At the revPBE level, Sc$_2$Ru$_3$Cu$_3$C$_2$ (P$\bar{4}$m2, no. 115) shows a D(E) averaged from about 0.2 eV below to about 0.2 eV above E$_F$ of 0.343 states/eV per atom.